1. monoclinic InLuCl₆ in No. 15: v2-sregTM mean electron mass 0.89 electron masses
2. Hf6TlGaN in F-43m: r2SCAN meta-GGA density of states within about 0.2 eV of the Fermi level 0.808 states/eV per atom
3. monoclinic Y₂Li₂SiS₆ in No. 9: r2SCANh calculated smallest direct gap 3.465 eV
4. tetragonal Ni₃PtZr₂Si₄ in No. 115: DFT (PBEsol) volume 14 Å³ per atom
5. monoclinic SnCdNa₂SSe₃ in No. 8: r2SCAN meta-GGA (remark: without LO-TO splitting) top optical phonon 325 cm⁻¹
6. C2H12Tl2N2 in P21/c: rVV10 volume 11 Å³ per atom
7. C8H14O6Te2 in P-1: B3LYP+SOC calculated band gap 5.3 eV
8. CoNi2Pb in P4/mmm: vdW-DF-C09 net moment 0.3 μB per atom